compound & symmetry & functional & remark & ΔE$_f$ [eV atom⁻¹] \\
\hline
In2Ga2AlN5 & Imm2 & DFT (LDA) & doubtful: it includes the strain energy of another functional's geometry & -0.70 \\
BeZn4SSe4 & R3m & PET-OMat-S (machine-learned potential) & - & -0.72 \\
VRh3Ga2 & P4/mmm & DFT-r2SCAN & - & -0.62 \\
MgCdSe$_2$ & I-42d & DFT-PBEsol & - & -0.89 \\